First-principles data

PBEsol+D3(BJ) run on CdSe₃SnZn (Imm2, No. 44) finished: formation energy = -0.32 eV/atom
B1WC run on ordered Sr₀.₅Ca₀.₅O₂ (C2/m, No. 12) finished: calculated band gap = 3.95 eV
PBEsol+D3(BJ) run on C₄H₁₂F₄O₂Se₂Sn₂ (P-1, No. 2), at 2 GPa finished: calculated band gap = 3.49 eV
rVV10 run on C₈H₂₆Al₂N₄ (P-1, No. 2) (remark: doubtful: the cell isn't fully relaxed) finished: mean electron effective mass = 1.15 m_e
r²SCAN run on RuBiO3 (Pm-3m), on the lattice of CrBiO3 finished: calculated band gap = 0.00 eV
rev-vdW-DF2 run on AgCN (P6mm) finished: hole mass (harmonic mean over directions) = 1.339 m_e, elastic constant C11 = 19.62 GPa, elastic constant C12 = 5.77 GPa, elastic constant C13 = 4.05 GPa, elastic constant C33 = 490.5 GPa
r2SCAN+rVV10 run on HfS₂Se₂Sn (C2/m, No. 12) finished: density of states within about 0.2 eV of the Fermi level = 0.110 states/eV per atom, shear modulus (Hill average) = 19.07 GPa, Young's modulus (Hill average) = 47.80 GPa, Poisson's ratio (Hill average) = 0.253
OFR2 run on Ag6InSb (I4/mmm) finished: density of states within about 0.2 eV of the Fermi level = 0.258 states/eV per atom